Simulation summary

| Compound | Case | Functional | Remark | ⟨ECoN⟩ of La | Average bond length around lanthanum [angstrom] | Average net Bader charge per La atom [e] | Nearest-neighbor La–La distance [angstrom] | Smallest separation between lanthanum and a vacant oxygen site [angstrom] | Average change in bond vectors far from the dopants [angstrom] |
|---|---|---|---|---|---|---|---|---|---|
| a free-standing (001) film of 6 cation layers cut from monoclinic (P21/c) HfO2 | 2×1 cell, bare, doped with 2 La for Hf and 1 O vacancy per 53 Å² cell, dopants in the middle layers | r2SCAN+rVV10 | not checked against measurements; the doped film is only metastable | 6.55 | 2.403 | 2.15 | 5.95 | 1.82 | 0.09 |
| m-Hf0.5Zr0.5O2 (-111) slab in vacuum (P21/c, 6 cation layers) | Hf and Zr in alternate planes, bare, doped with 2 La for Hf and 1 O vacancy per 44 Å² cell, dopants in the outermost cation layer | r2SCAN+rVV10 | not checked against measurements | 5.45 | 2.359 | 2.12 | 3.63 | 1.97 | 0.00 |